With derived from a search for surface states (r2SCAN), we obtain for dolomite-type CaSn(BO₃)₂ (remark: may differ on a face or cut of like energy) a fraction of the bulk semilocal band gap retained at the surface of 88 %.

Calculations on Mg3Cd2Se5 in I-4m2 with derived from a search for surface states (r2SCAN+rVV10) (remark: may differ on a face or cut of like energy) yield a fraction of the bulk semilocal band gap retained at the surface of 95 %.

With derived from a search for surface states (r2SCAN), we obtain for orthorhombic PtGeS in Pca2₁, No. 29 a fraction of the bulk semilocal band gap retained at the surface of 64 %.

With derived from a search for surface states (r2SCAN+rVV10), we obtain for AgAl3As2Te2 in P-4m2 a fraction of the bulk semilocal band gap retained at the surface of 100 %.

Calculations on cubic PbTiO3 in Pm-3m with derived from a search for surface states (r2SCAN) (remark: may differ on a face or cut of like energy; the crystal distorts in a learned potential) yield a fraction of the bulk semilocal band gap retained at the surface of 100 %.

With derived from a search for surface states (r2SCAN+rVV10), we obtain for orthorhombic Cd₂ZnSe₃ in Imm2, No. 44 (remark: may differ on a face or cut of like energy) a fraction of the bulk semilocal band gap retained at the surface of 93 %.

Calculations on orthorhombic Ge₂N₃H in Cmc2₁, No. 36 with derived from a search for surface states (r2SCAN) yield a fraction of the bulk semilocal band gap retained at the surface of 84 %.

Calculations on corundum-type Ga₂O₃ with derived from a search for surface states (r2SCAN) yield a fraction of the bulk semilocal band gap retained at the surface of 100 %.